First-principles data

PET-OMAD-S (machine-learned potential) predicts that rhombohedral ordered Sn0.5Ge0.25Si0.25 in R3m has a shear modulus (Hill average) of 25.26 GPa, a Young's modulus (Hill average) of 65.41 GPa, an elastic constant C11 of 92.08 GPa, an elastic constant C12 of 36.57 GPa, an elastic constant C13 of 30.95 GPa and an elastic constant C33 of 96.98 GPa.